First-principles data

Task: estimate the r²SCAN result for a Mn-for-In substitution in c-In2O3 (C2-symmetric In site, charge +2, 2 unpaired electrons) (remark: sensitive to a small gap between the defect's levels).
Answer: stretching force constant between Mn and O (the 4 nearest O) 5.5 eV/Å² and stretching force constant between Mn and O (the 5th to 6th nearest O) 0.9 eV/Å²

Q: What does HSE06 on r2SCAN geometries give for an O atom (bonded to 1 In, 1 Ga and 2 Zn; 3.77 Å from the defect) at interstitial H (charge -1; as a hydroxyl; nearest metals Zn at 2.5 Å, In at 2.6 Å, Zn at 2.9 Å, In at 2.9 Å and Zn at 3.4 Å) in amorphous InGaZnO_x (In/Ga/Zn molar ratio 1/1/4) (remark: such values missed their lab check; a learned potential made the glass; metals trap two of the electrons, and in HSE06 such forms are almost never as stable as charge +1; includes a lasting rearrangement of the glass)?
A: The quadrupole coupling C_Q of ¹⁷O is -2.17 MHz.

Q: What does HSE06 give for an O vacancy with added 2 H near the interface of SiO2 on relaxed Si0.25Ge0.75(001) (depth in a-SiO2 = 0.0 Å, relative to interface 1) (remark: one site in one model; not checked against measurements)?
A: The binding energy (positive if bound) relative to 2 free H atoms (charge 0 before and after) is 4.53 eV, the binding energy (positive if bound) relative to 2 free H atoms (Fermi level at the VBM of Si0.25Ge0.75) is 4.53 eV, the binding energy (positive if bound) relative to 2 free H atoms (Fermi level at mid-gap of Si0.25Ge0.75) is 4.53 eV and the binding energy (positive if bound) relative to 2 free H atoms (Fermi level at the CBM of Si0.25Ge0.75) is 4.53 eV.

Q: What does r2SCAN+rVV10 give for the reaction O-B(NMe2)2* + H2O → O-B(NMe2)(OH)* + HNMe2 (co-reactant's ligand exchange; following O-H* + B(NMe2)3 → O-B(NMe2)2* + HNMe2; the grafted B is bonded to one O of the surface) on α-cristobalite SiO2(101) surface with 4.9 single silanol groups/nm² (slab area 1.63 nm² per cell)?
A: The highest occupied level of the slab (after the step, with any gaseous product gone, relative to vacuum) is -5.95 eV, the lowest unoccupied level of the slab (after the step, with any gaseous product gone, relative to vacuum) is -0.96 eV and the change in the cell's outward dipole (after the step, with any gaseous product gone, from the surface before the step) is 0.06 e Å.

Task: estimate the LAK on r2SCAN geometries result for Zn2SnO4 (P4122) with Sb on 6.25% of the Sn sites (7.7×10²⁰ cm⁻³) (periodic array of neutral dopants, at the undoped r2SCAN lattice, no spin-orbit coupling) (remark: the same calculation in HSE06 missed its lab check).
Answer: optical effective mass along c (undoped host with as many electrons in rigid bands) 0.403 m_e and optical effective mass perpendicular to c (undoped host with as many electrons in rigid bands) 0.398 m_e

Q: What does r2SCAN+rVV10 give for MoF6 on the clean wurtzite ZnO(10-10) surface (not dissociated, surface concentration 0.75E14 cm-2) (remark: not checked against measurements; at best metastable, as a reacted form is lower in r2SCAN+rVV10; a bond of the surface opens)?
A: The adsorption energy (negative if bound) is -2.34 eV.

Q: What does r²SCAN give for N on P's site next to a vacancy of Ga in zinc-blende GaP [F-43m] (charge -1, C3v symmetry, local vibrational mode: the 2nd highest of 2, in a phonon gap) (remark: the cell may be too small)?
A: The share of the mode's kinetic energy (on the defect's N) is 0.52, the share of the mode's kinetic energy (on a Ga 1.93 Å from the defect's N, the highest in share of 3 such) is 0.07, the share of the mode's kinetic energy (on a Ga 1.93 Å from the defect's N, the 2nd highest in share of 3 such) is 0.07, the share of the mode's kinetic energy (on a Ga 1.93 Å from the defect's N, the 3rd highest in share of 3 such) is 0.07 and the angle of the motion from a ⟨111⟩ direction (for the defect's N) is 0 degrees.

Q: What does rev-vdW-DF2 give for an ordered monolayer of the phosphonic acid C18H39O3P (R-PO(OH)2 → RPO3H* + ½ H2, R = octadecyl) on bare WC(0001), ending in W (coverage 3.42 molecules nm⁻², 1 per surface cell) (remark: this kind of calculation missed its lab check; such changes were mostly too negative)?
A: The change in work function on coating is -2.50 eV.